## PdSe5 (P2/m)
PET-OMAD-S (machine-learned potential) results
elastic Debye temperature: 232.4 K

## silyl rubidium (P21/m)
N12 results
elastic Debye temperature: 214.7 K

## KGaF3 (P-1)
PET-MAD-S 1.6 (machine-learned potential) results
elastic Debye temperature: 249.2 K

## MoMnFeAl (P4mm)
HSEsol results
elastic Debye temperature: 648.7 K

## Y3Sc2AlN6 (C2/m)
PBEsol results
elastic Debye temperature: 695.8 K

## BaSrZn2SiGa (P3m1)
PBEsol results
elastic Debye temperature: 250.6 K

## BaMgPO4F (C2/c)
HSE06 results
elastic Debye temperature: 390.4 K

## Cd3ZnS3Te (R3m)
PBEsol results
elastic Debye temperature: 218.3 K

## Zn3SeTe2 (P63mc)
PBEsol results
elastic Debye temperature: 234.3 K

## RbNa2AgS2 (Pnnm)
HSE06 results
elastic Debye temperature: 171.9 K

## In4NP2As (Pmm2)
GFN1-xTB (tight binding) results
elastic Debye temperature: 198.2 K

## ordered PbGe0.5Si3.5 (Imm2)
PBEsol results
elastic Debye temperature: 325.2 K

## ScAl5N6 (P3m1)
PBEsol results
elastic Debye temperature: 768.1 K

## NiAsTe (Pmn21)
PBEsol results
elastic Debye temperature: 306.7 K

## Au2AgAl (R-3m)
PBEsol results
elastic Debye temperature: 179.4 K

## ordered ZnS0.4Te0.6 (Imm2)
PET-MAD-S 1.6 (machine-learned potential) results
elastic Debye temperature: 262.9 K

## In4BAs4Sb (R3m)
PBEsol results
elastic Debye temperature: 221.2 K

## AgCuGa2S2Te2 (C2)
SevenNet-l3i5 (machine-learned potential) results
elastic Debye temperature: 206.2 K

## Na2InLaIBr5 (P1)
PBEsol results
elastic Debye temperature: 108.3 K

## MgCd2AsClI2 (Pm)
HSE06 results
elastic Debye temperature: 133.6 K

## Ba5Sb2OSe (P4/mmm)
AM05 results
elastic Debye temperature: 203.6 K

## Hf3ZrCN3 (Pmmm)
HSE06 results
elastic Debye temperature: 573.2 K

## TlCuAgInCl6 (R3)
PBEsol results
elastic Debye temperature: 127.9 K

## AgAu2In (P4/mmm)
r2SCAN results
elastic Debye temperature: 134.1 K